Within r2SCAN+U+V (U and V by linear response), Cu1 S8 Sc5 in F-43m (element: Sc) is found to have a largest atomic magnetic moment from r²SCAN+U+V of 0.00 Bohr magnetons. Within r2SCAN+U+V (U and V by linear response), Mn1 Na2 S4 Ti1 in P2/m (element: Mn) is found to have a largest atomic magnetic moment from r²SCAN+U+V of 4.51 Bohr magnetons.